Relaxed structures from a DFT study of SiH2CH3 adsorbed on Si-terminated PtSi(011) (axes b < a < c) precovered with 6.3 Cl per nm²

They can include metastable forms and reference structures, such as a clean host or a free molecule. Learned potentials proposed many of the starting structures, and made any amorphous part.

A slab (CCl10H5Pt48Si49), relaxed in rev-vdW-DF2 with the first 48 atoms held:
113
Lattice="13.2958 0 0 -5.9615 11.8844 0 0 0 25" pbc="T T F"
Si 6.135 1.099 6
Si 12.101 1.52 6
Si 1.321 4.07 6
Si 7.286 4.491 6
Si -3.494 7.041 6
Si 2.472 7.462 6
Si 4.988 10.012 6
Si -2.342 10.433 6
Pt 3.877 0.831 6.859
Pt 8.06 2.352 6.859
Pt -0.938 3.802 6.859
Pt 3.245 5.323 6.859
Pt 7.544 6.773 6.859
Pt -1.569 8.294 6.859
Pt 2.729 9.744 6.859
Pt 6.912 11.265 6.859
Pt 10.164 0.376 7.21
Pt 1.167 1.826 7.21
Pt 5.35 3.347 7.21
Pt 9.648 4.797 7.21
Pt 0.535 6.318 7.21
Pt 4.834 7.768 7.21
Pt -4.279 9.289 7.21
Pt 0.019 10.739 7.21
Si 7.906 0.108 8.069
Si 10.422 2.658 8.069
Si 3.091 3.079 8.069
Si 5.607 5.629 8.069
Si -1.723 6.051 8.069
Si 0.793 8.601 8.069
Si 6.758 9.022 8.069
Si -4.021 11.572 8.069
Si 4.608 0.151 9.099
Si 7.124 2.701 9.099
Si -0.206 3.122 9.099
Si 2.31 5.672 9.099
Si 8.275 6.093 9.099
Si -2.505 8.643 9.099
Si 3.461 9.065 9.099
Si 5.977 11.615 9.099
Pt 0.567 0.984 9.958
Pt 4.866 2.433 9.958
Pt 9.049 3.955 9.958
Pt 0.051 5.405 9.958
Pt 4.234 6.926 9.958
Pt 8.533 8.376 9.958
Pt -0.58 9.897 9.958
Pt 3.719 11.347 9.958
Pt 6.975 0.456 10.234
Pt -2.683 6.407 10.24
Pt 11.166 1.946 10.264
Pt 2.12 3.451 10.255
Pt 6.358 4.93 10.255
Pt 1.562 7.912 10.33
Pt 5.779 9.381 10.261
Pt -3.274 10.874 10.267
Si 2.846 1.308 11.065
Si 8.914 1.639 11.091
Si -1.943 4.256 11.077
Si 4.097 4.647 11.078
Si 6.508 7.245 11.073
Si -0.698 7.601 11.091
Si 7.769 10.565 11.066
Si 1.799 10.187 11.247
Si 5.494 1.635 12.245
Si -1.667 10.153 12.248
Si -0.482 1.229 12.279
Si 8.008 4.191 12.282
Si 0.701 4.647 12.274
Si 9.192 7.573 12.273
Si 4.304 10.512 12.29
Si 3.129 7.246 12.358
Pt 0.329 11.282 12.808
Pt 10.052 5.346 12.946
Pt 10.468 0.943 13.045
Pt 1.521 2.418 13.016
Pt 5.656 3.947 13.004
Pt -3.982 9.898 13.032
Pt 7.817 1.943 13.147
Pt 7.236 6.363 13.142
Pt -1.799 7.893 13.149
Pt 5.174 8.336 13.051
Pt 6.649 10.825 13.144
Pt 3.527 0.442 13.157
Pt -1.225 3.418 13.168
Pt 2.993 4.915 13.176
Pt 0.831 6.929 13.161
Pt 2.496 9.444 13.729
Si 9.787 3.137 14.043
Si 1.261 0.182 14.087
Si 3.764 2.738 14.079
Si 4.984 6.08 14.098
Si 7.446 8.67 14.087
Si 0.122 9.234 14.095
Si -1.001 5.694 14.347
Si 3.25 11.544 14.667
Cl 7.552 0.715 15.57
Cl -0.082 4.435 15.815
Cl -2.188 6.772 15.804
H 2.112 6.355 16.025
Cl -0.623 9.737 15.968
Cl 0.907 0.391 16.107
Cl 4.138 2.42 16.087
Cl 9.506 3.461 16.061
Cl 7.767 8.46 16.113
Si 2.75 8.79 16.102
Cl 4.992 5.978 16.161
Cl 4.617 11.557 16.246
H 4.214 8.684 16.338
C 1.884 7.221 16.657
H 0.794 7.353 16.699
H 2.226 9.913 16.937
H 2.239 6.997 17.678

A slab (CCl10H5Pt48Si49), relaxed in rev-vdW-DF2 with the first 48 atoms held:
113
Lattice="13.2958 0 0 -5.9615 11.8844 0 0 0 25" pbc="T T F"
Si 6.135 1.099 6
Si 12.101 1.52 6
Si 1.321 4.07 6
Si 7.286 4.491 6
Si -3.494 7.041 6
Si 2.472 7.462 6
Si 4.988 10.012 6
Si -2.342 10.433 6
Pt 3.877 0.831 6.859
Pt 8.06 2.352 6.859
Pt -0.938 3.802 6.859
Pt 3.245 5.323 6.859
Pt 7.544 6.773 6.859
Pt -1.569 8.294 6.859
Pt 2.729 9.744 6.859
Pt 6.912 11.265 6.859
Pt 10.164 0.376 7.21
Pt 1.167 1.826 7.21
Pt 5.35 3.347 7.21
Pt 9.648 4.797 7.21
Pt 0.535 6.318 7.21
Pt 4.834 7.768 7.21
Pt -4.279 9.289 7.21
Pt 0.019 10.739 7.21
Si 7.906 0.108 8.069
Si 10.422 2.658 8.069
Si 3.091 3.079 8.069
Si 5.607 5.629 8.069
Si -1.723 6.051 8.069
Si 0.793 8.601 8.069
Si 6.758 9.022 8.069
Si -4.021 11.572 8.069
Si 4.608 0.151 9.099
Si 7.124 2.701 9.099
Si -0.206 3.122 9.099
Si 2.31 5.672 9.099
Si 8.275 6.093 9.099
Si -2.505 8.643 9.099
Si 3.461 9.065 9.099
Si 5.977 11.615 9.099
Pt 0.567 0.984 9.958
Pt 4.866 2.433 9.958
Pt 9.049 3.955 9.958
Pt 0.051 5.405 9.958
Pt 4.234 6.926 9.958
Pt 8.533 8.376 9.958
Pt -0.58 9.897 9.958
Pt 3.719 11.347 9.958
Pt 6.359 4.926 10.248
Pt 6.971 0.454 10.258
Pt 11.164 1.956 10.289
Pt 2.129 3.447 10.294
Pt -2.69 6.411 10.256
Pt 1.572 7.914 10.303
Pt 5.793 9.395 10.291
Pt -3.289 10.889 10.265
Si 2.843 1.298 11.094
Si 8.92 1.634 11.096
Si -1.957 4.272 11.061
Si 4.105 4.646 11.09
Si 6.516 7.245 11.068
Si -0.685 7.601 11.066
Si 7.758 10.593 11.129
Si 1.806 10.185 11.247
Si -0.474 1.221 12.223
Si 5.514 1.611 12.243
Si -1.669 10.103 12.207
Si 8.016 4.174 12.276
Si 0.719 4.623 12.287
Si 3.183 7.236 12.338
Si 9.197 7.525 12.262
Si 4.344 10.515 12.308
Pt 0.308 11.224 12.833
Pt -3.996 9.801 12.887
Pt 5.666 3.932 12.981
Pt 10.022 5.345 13.019
Pt 10.478 0.933 13.079
Pt 1.499 2.401 13.096
Pt -1.238 3.403 13.145
Pt 7.243 6.355 13.129
Pt 0.881 6.938 13.093
Pt -1.797 7.822 13.141
Pt 5.207 8.35 13.08
Pt 3.568 0.469 13.157
Pt 7.829 1.924 13.151
Pt 3.008 4.915 13.197
Pt 6.706 10.902 13.288
Pt 2.499 9.409 13.709
Si 3.767 2.743 14.091
Si 9.785 3.121 14.089
Si -1.042 5.689 14.094
Si 5.015 6.068 14.097
Si 7.467 8.705 14.099
Si 0.123 9.158 14.09
Si 0.864 0.536 14.5
Si 3.204 11.524 14.658
Cl 7.45 0.672 15.522
Cl -3.435 11.443 15.507
H 2.205 6.253 15.939
Cl -0.659 9.407 16.003
Cl 4.187 2.533 16.105
Cl 9.455 3.396 16.107
Cl -0.838 5.334 16.116
Cl 7.925 8.377 16.087
Si 2.805 8.715 16.064
Cl -0.023 1.411 16.166
Cl 5.105 5.981 16.158
H 4.275 8.7 16.292
Cl 4.454 11.543 16.32
C 2.039 7.098 16.619
H 0.961 7.221 16.769
H 2.203 9.786 16.915
H 2.495 6.848 17.591

A slab (CCl10H5Pt48Si49), relaxed in rev-vdW-DF2 with the first 48 atoms held:
113
Lattice="13.2958 0 0 -5.9615 11.8844 0 0 0 25" pbc="T T F"
Si 6.135 1.099 6
Si 12.101 1.52 6
Si 1.321 4.07 6
Si 7.286 4.491 6
Si -3.494 7.041 6
Si 2.472 7.462 6
Si 4.988 10.012 6
Si -2.342 10.433 6
Pt 3.877 0.831 6.859
Pt 8.06 2.352 6.859
Pt -0.938 3.802 6.859
Pt 3.245 5.323 6.859
Pt 7.544 6.773 6.859
Pt -1.569 8.294 6.859
Pt 2.729 9.744 6.859
Pt 6.912 11.265 6.859
Pt 10.164 0.376 7.21
Pt 1.167 1.826 7.21
Pt 5.35 3.347 7.21
Pt 9.648 4.797 7.21
Pt 0.535 6.318 7.21
Pt 4.834 7.768 7.21
Pt -4.279 9.289 7.21
Pt 0.019 10.739 7.21
Si 7.906 0.108 8.069
Si 10.422 2.658 8.069
Si 3.091 3.079 8.069
Si 5.607 5.629 8.069
Si -1.723 6.051 8.069
Si 0.793 8.601 8.069
Si 6.758 9.022 8.069
Si -4.021 11.572 8.069
Si 4.608 0.151 9.099
Si 7.124 2.701 9.099
Si -0.206 3.122 9.099
Si 2.31 5.672 9.099
Si 8.275 6.093 9.099
Si -2.505 8.643 9.099
Si 3.461 9.065 9.099
Si 5.977 11.615 9.099
Pt 0.567 0.984 9.958
Pt 4.866 2.433 9.958
Pt 9.049 3.955 9.958
Pt 0.051 5.405 9.958
Pt 4.234 6.926 9.958
Pt 8.533 8.376 9.958
Pt -0.58 9.897 9.958
Pt 3.719 11.347 9.958
Pt 6.953 0.441 10.252
Pt 11.177 1.954 10.261
Pt 2.13 3.456 10.264
Pt 6.341 4.923 10.285
Pt -2.669 6.396 10.259
Pt 1.552 7.888 10.252
Pt -3.279 10.897 10.279
Pt 5.773 9.378 10.383
Si 8.924 1.656 11.039
Si 6.534 7.233 11.041
Si 2.854 1.318 11.127
Si 4.093 4.628 11.122
Si -0.702 7.607 11.06
Si 1.738 10.176 11.136
Si 7.773 10.575 11.116
Si -1.92 4.248 11.15
Si 5.494 1.625 12.184
Si 8.038 4.241 12.22
Si -1.641 10.183 12.246
Si -0.53 1.214 12.272
Si 0.715 4.637 12.294
Si 3.182 7.202 12.285
Si 9.181 7.613 12.254
Si 4.38 10.58 12.313
Pt 1.446 2.345 12.898
Pt 10.427 1.033 13.007
Pt 10.025 5.431 13.034
Pt 0.84 6.981 13.014
Pt -3.944 9.927 13.045
Pt 0.343 11.36 13.002
Pt 7.781 1.98 13.1
Pt 5.685 3.885 13.053
Pt 7.247 6.38 13.109
Pt -1.836 7.893 13.141
Pt 3.054 4.967 13.216
Pt 6.666 10.831 13.225
Pt 3.593 0.495 13.264
Pt -1.235 3.474 13.335
Pt 5.123 8.371 13.339
Pt 2.376 9.484 13.395
Si 1.333 0.18 14.138
Si 9.681 3.259 14.095
Si 7.497 8.658 14.104
Si 0.013 9.17 14.083
Si 2.556 11.824 14.134
Si -1.038 5.795 14.15
Si 5.104 5.976 14.182
Si 4.296 2.487 14.482
H 2.504 9.322 15.161
Si 3.874 8.462 15.378
Cl 2.718 3.586 15.523
Cl -1.041 2.51 15.587
H 3.12 7.228 15.731
Cl 9.05 3.579 16.03
Cl 5.364 1.825 16.138
Cl 8.043 8.325 16.074
Cl -0.346 9.416 16.106
Cl 8.688 0.045 16.195
Cl 1.219 0.171 16.198
Cl -0.697 5.829 16.18
Cl 5.367 5.75 16.248
H 5.125 10.26 16.569
C 4.674 9.297 16.842
H 5.461 8.634 17.227
H 3.921 9.456 17.628

A slab (CCl10H5Pt48Si49), relaxed in rev-vdW-DF2 with the first 48 atoms held:
113
Lattice="13.2958 0 0 -5.9615 11.8844 0 0 0 25" pbc="T T F"
Si 6.135 1.099 6
Si 12.101 1.52 6
Si 1.321 4.07 6
Si 7.286 4.491 6
Si -3.494 7.041 6
Si 2.472 7.462 6
Si 4.988 10.012 6
Si -2.342 10.433 6
Pt 3.877 0.831 6.859
Pt 8.06 2.352 6.859
Pt -0.938 3.802 6.859
Pt 3.245 5.323 6.859
Pt 7.544 6.773 6.859
Pt -1.569 8.294 6.859
Pt 2.729 9.744 6.859
Pt 6.912 11.265 6.859
Pt 10.164 0.376 7.21
Pt 1.167 1.826 7.21
Pt 5.35 3.347 7.21
Pt 9.648 4.797 7.21
Pt 0.535 6.318 7.21
Pt 4.834 7.768 7.21
Pt -4.279 9.289 7.21
Pt 0.019 10.739 7.21
Si 7.906 0.108 8.069
Si 10.422 2.658 8.069
Si 3.091 3.079 8.069
Si 5.607 5.629 8.069
Si -1.723 6.051 8.069
Si 0.793 8.601 8.069
Si 6.758 9.022 8.069
Si -4.021 11.572 8.069
Si 4.608 0.151 9.099
Si 7.124 2.701 9.099
Si -0.206 3.122 9.099
Si 2.31 5.672 9.099
Si 8.275 6.093 9.099
Si -2.505 8.643 9.099
Si 3.461 9.065 9.099
Si 5.977 11.615 9.099
Pt 0.567 0.984 9.958
Pt 4.866 2.433 9.958
Pt 9.049 3.955 9.958
Pt 0.051 5.405 9.958
Pt 4.234 6.926 9.958
Pt 8.533 8.376 9.958
Pt -0.58 9.897 9.958
Pt 3.719 11.347 9.958
Pt 6.948 0.475 10.263
Pt 11.156 1.957 10.283
Pt 2.127 3.433 10.282
Pt 6.378 4.933 10.287
Pt -2.7 6.411 10.286
Pt 1.55 7.922 10.273
Pt 5.819 9.364 10.261
Pt -3.273 10.878 10.271
Si 2.852 1.29 11.099
Si 8.909 1.656 11.107
Si -1.974 4.275 11.077
Si 4.119 4.634 11.067
Si -0.7 7.595 11.076
Si 1.731 10.22 11.123
Si 7.776 10.573 11.097
Si 6.567 7.22 11.183
Si -0.456 1.231 12.211
Si -1.677 10.086 12.24
Si 4.389 10.511 12.208
Si 5.527 1.637 12.261
Si 7.995 4.224 12.327
Si 0.725 4.622 12.263
Si 3.212 7.201 12.264
Si 9.15 7.483 12.326
Pt -4.013 9.773 12.911
Pt 0.291 11.233 12.883
Pt 5.664 3.963 13.033
Pt 0.892 6.948 13.035
Pt 5.221 8.365 13.003
Pt 10.501 0.898 13.052
Pt 1.515 2.397 13.097
Pt -1.217 3.396 13.135
Pt 3.003 4.898 13.141
Pt 10.012 5.318 13.098
Pt 3.588 0.473 13.171
Pt 7.848 1.954 13.184
Pt -1.81 7.808 13.166
Pt 6.711 10.889 13.217
Pt 2.447 9.397 13.264
Pt 7.25 6.387 13.544
Si 3.775 2.756 14.092
Si 9.86 3.035 14.123
Si -0.962 5.69 14.086
Si 4.896 6.179 14.107
Si 0.154 9.09 14.089
Si 7.421 8.756 14.209
Si 0.938 0.469 14.438
Si 3.141 11.388 14.475
Cl 7.507 0.606 15.496
Cl -3.336 11.478 15.527
H 7.568 4.255 15.938
Si 7.72 5.74 15.88
Cl 4.087 6.431 15.998
Cl -0.143 1.126 16.091
Cl 4.198 2.623 16.113
Cl -0.415 5.369 16.056
Cl -0.317 9.312 16.095
Cl 9.97 2.895 16.187
H -3.607 7.282 16.187
Cl 4.163 10.713 16.152
Cl 7.532 9.088 16.259
H 10.171 5.577 16.365
C 9.377 6.301 16.57
H 6.647 6.309 16.738
H 9.266 6.386 17.665

A slab (Cl10Pt48Si48), relaxed in rev-vdW-DF2 with the first 48 atoms held:
106
Lattice="13.2958 0 0 -5.9615 11.8844 0 0 0 25" pbc="T T F"
Si 6.135 1.099 6
Si 12.101 1.52 6
Si 1.321 4.07 6
Si 7.286 4.491 6
Si -3.494 7.041 6
Si 2.472 7.462 6
Si 4.988 10.012 6
Si -2.342 10.433 6
Pt 3.877 0.831 6.859
Pt 8.06 2.352 6.859
Pt -0.938 3.802 6.859
Pt 3.245 5.323 6.859
Pt 7.544 6.773 6.859
Pt -1.569 8.294 6.859
Pt 2.729 9.744 6.859
Pt 6.912 11.265 6.859
Pt 10.164 0.376 7.21
Pt 1.167 1.826 7.21
Pt 5.35 3.347 7.21
Pt 9.648 4.797 7.21
Pt 0.535 6.318 7.21
Pt 4.834 7.768 7.21
Pt -4.279 9.289 7.21
Pt 0.019 10.739 7.21
Si 7.906 0.108 8.069
Si 10.422 2.658 8.069
Si 3.091 3.079 8.069
Si 5.607 5.629 8.069
Si -1.723 6.051 8.069
Si 0.793 8.601 8.069
Si 6.758 9.022 8.069
Si -4.021 11.572 8.069
Si 4.608 0.151 9.099
Si 7.124 2.701 9.099
Si -0.206 3.122 9.099
Si 2.31 5.672 9.099
Si 8.275 6.093 9.099
Si -2.505 8.643 9.099
Si 3.461 9.065 9.099
Si 5.977 11.615 9.099
Pt 0.567 0.984 9.958
Pt 4.866 2.433 9.958
Pt 9.049 3.955 9.958
Pt 0.051 5.405 9.958
Pt 4.234 6.926 9.958
Pt 8.533 8.376 9.958
Pt -0.58 9.897 9.958
Pt 3.719 11.347 9.958
Pt 6.951 0.47 10.252
Pt 11.179 1.98 10.337
Pt 2.123 3.433 10.257
Pt 6.364 4.927 10.278
Pt -2.677 6.412 10.252
Pt 1.55 7.921 10.336
Pt 5.79 9.375 10.256
Pt -3.265 10.869 10.279
Si 2.854 1.297 11.079
Si 8.926 1.64 11.104
Si -1.937 4.282 11.14
Si 4.112 4.625 11.07
Si 6.52 7.239 11.08
Si -0.703 7.582 11.104
Si 1.73 10.224 11.139
Si 7.78 10.567 11.069
Si 0.718 4.607 12.223
Si 4.384 10.55 12.225
Si -0.47 1.235 12.296
Si 5.514 1.625 12.265
Si 7.963 4.173 12.276
Si 3.197 7.178 12.297
Si 9.18 7.567 12.266
Si -1.663 10.117 12.276
Pt 9.944 5.306 12.881
Pt 0.316 11.25 12.886
Pt 1.525 2.4 13.044
Pt 5.192 8.343 13.043
Pt 10.504 0.941 13.148
Pt 5.651 3.935 13.063
Pt 0.876 6.885 13.148
Pt -3.978 9.877 13.064
Pt 3.54 0.426 13.176
Pt 7.846 1.939 13.16
Pt 3.01 4.88 13.156
Pt 7.206 6.368 13.177
Pt -1.784 7.883 13.158
Pt 6.677 10.823 13.155
Pt -1.192 3.458 13.284
Pt 2.473 9.401 13.282
Si 1.28 0.171 14.114
Si 3.781 2.711 14.104
Si 9.819 3.154 14.107
Si 4.946 6.113 14.114
Si 7.448 8.655 14.105
Si 0.19 9.094 14.107
Si -0.475 5.434 14.521
Si 3.18 11.384 14.519
Cl 7.575 0.576 15.55
Cl -2.045 6.508 15.546
Cl 0.86 0.382 16.122
Cl 4.117 2.464 16.128
Cl 9.399 3.48 16.105
Cl 4.526 6.324 16.122
Cl 7.781 8.408 16.13
Cl -0.228 9.42 16.105
Cl 0.619 4.757 16.156
Cl 4.265 10.693 16.155
